Relaxed structures from a DFT study of the reaction N-H* + SiH3(NiPr2) → N-SiH3* + HNiPr2 (first ligand exchange) on TiN(111), with a full layer of NH in the places of the next N

They can include metastable forms and reference structures, such as a clean host or a free molecule. Learned potentials proposed many of the starting structures, and made any amorphous part.

A slab (H14N48O12SiTi48), relaxed in r2SCAN+rVV10 with the first 48 atoms held:
123
Lattice="10.3475 0 0 -5.1737 8.9612 0 0 0 27.5" pbc="T T F"
O 1.725 0 6
O 6.898 0 6
O -0.862 1.494 6
O 4.312 1.494 6
O 1.725 2.987 6
O 6.898 2.987 6
O -0.862 4.481 6
O 4.312 4.481 6
O -3.449 5.974 6
O 1.725 5.974 6
O -0.862 7.468 6
O 4.312 7.468 6
Ti 3.449 0 6.95
Ti 8.623 0 6.95
Ti 0.862 1.494 6.95
Ti 6.036 1.494 6.95
Ti -1.725 2.987 6.95
Ti 3.449 2.987 6.95
Ti 0.862 4.481 6.95
Ti 6.036 4.481 6.95
Ti -1.725 5.974 6.95
Ti 3.449 5.974 6.95
Ti -4.312 7.468 6.95
Ti 0.862 7.468 6.95
N 0 0 8.17
N 5.174 0 8.17
N 2.587 1.494 8.17
N 7.761 1.494 8.17
N 0 2.987 8.17
N 5.174 2.987 8.17
N -2.587 4.481 8.17
N 2.587 4.481 8.17
N 0 5.974 8.17
N 5.174 5.974 8.17
N -2.587 7.468 8.17
N 2.587 7.468 8.17
Ti 1.725 0 9.389
Ti 6.898 0 9.389
Ti -0.862 1.494 9.389
Ti 4.312 1.494 9.389
Ti 1.725 2.987 9.389
Ti 6.898 2.987 9.389
Ti -0.862 4.481 9.389
Ti 4.312 4.481 9.389
Ti -3.449 5.974 9.389
Ti 1.725 5.974 9.389
Ti -0.862 7.468 9.389
Ti 4.312 7.468 9.389
N 3.45 0 10.611
N 8.623 0 10.611
N 0.863 1.494 10.61
N 6.036 1.494 10.612
N -1.724 2.987 10.611
N 3.449 2.988 10.61
N 0.862 4.481 10.612
N 6.036 4.482 10.609
N -1.723 5.975 10.61
N 3.449 5.975 10.612
N -4.311 7.468 10.611
N 0.863 7.468 10.611
Ti 0.001 0 11.834
Ti 5.176 0.002 11.834
Ti 2.587 1.495 11.83
Ti 7.76 1.494 11.834
Ti -0.001 2.985 11.833
Ti 5.174 2.991 11.831
Ti -2.586 4.482 11.83
Ti 2.586 4.48 11.835
Ti 0 5.974 11.835
Ti 5.175 5.976 11.834
Ti -2.585 7.468 11.832
Ti 2.587 7.469 11.838
N 4.312 1.494 13.049
N 1.725 0 13.051
N 6.899 0 13.053
N 9.483 1.49 13.054
N 1.724 2.986 13.051
N 6.899 2.987 13.05
N -0.863 4.48 13.05
N 4.31 4.485 13.053
N -3.449 5.975 13.051
N 1.725 5.975 13.052
N -0.858 7.468 13.052
N 4.311 7.468 13.052
Ti 8.627 0.006 14.286
Ti 0.865 1.498 14.285
Ti 6.037 1.49 14.285
Ti -1.722 2.99 14.284
Ti 3.451 2.986 14.283
Ti 0.865 4.485 14.285
Ti 6.036 4.478 14.283
Ti -1.728 5.974 14.284
Ti 3.452 5.972 14.286
Ti 0.86 7.468 14.284
Ti 6.034 7.469 14.285
Ti -1.727 8.96 14.283
N 0.001 0.003 15.353
N 2.587 1.494 15.355
N 7.762 1.495 15.353
N 0.001 2.99 15.354
N 5.175 2.985 15.354
N -2.587 4.481 15.355
N 2.589 4.48 15.353
N -0.002 5.975 15.353
N 5.174 5.972 15.354
N -2.589 7.468 15.355
N 2.588 7.468 15.397
N -0.002 8.96 15.354
H 5.167 0.015 16.368
H 2.593 1.492 16.369
H 7.748 1.507 16.368
H 0.002 2.993 16.368
H 5.175 2.986 16.369
H 2.578 4.465 16.367
H 7.759 4.48 16.369
H -0.009 5.962 16.368
H 5.195 5.974 16.368
H -2.586 7.47 16.369
H -5.157 8.957 16.368
Si 2.585 7.465 17.094
H 1.903 6.268 17.677
H 3.962 7.472 17.681
H 1.891 8.653 17.681
